{"formula": "YMg₅Cu₂", "sg": "Immm, no. 71", "xc": "r2SCAN", "Y 4d PDOS per atom integrated over occupied states": 2.4, "occupied Y 4d band center relative to the Fermi level [eV]": -1.47, "Cu 3d PDOS per atom integrated over occupied states": 9.8, "occupied Cu 3d band center relative to the Fermi level [eV]": -3.13}
{"formula": "Mg₆PdAg₅", "sg": "P2/m, no. 10", "xc": "r2SCAN", "Pd 4d PDOS per atom integrated over occupied states": 9.7, "occupied Pd 4d band center relative to the Fermi level [eV]": -3.03, "Ag 4d PDOS per atom integrated over occupied states": 9.9, "occupied Ag 4d band center relative to the Fermi level [eV]": -5.38}
{"formula": "Cr₈N", "sg": "P4₂/mnm, no. 136", "xc": "r2SCAN", "Cr 3d PDOS per atom integrated over occupied states": 5.0, "occupied Cr 3d band center relative to the Fermi level [eV]": -2.68, "N 2p PDOS per atom integrated over occupied states": 4.2, "occupied N 2p band center relative to the Fermi level [eV]": -6.58}
{"formula": "LaIrIn₄", "sg": "Pmma, no. 51", "xc": "r2SCAN", "In 5s PDOS per atom integrated over occupied states": 1.0, "occupied In 5s band center relative to the Fermi level [eV]": -6.35, "In 5p PDOS per atom integrated over occupied states": 2.0, "occupied In 5p band center relative to the Fermi level [eV]": -3.72}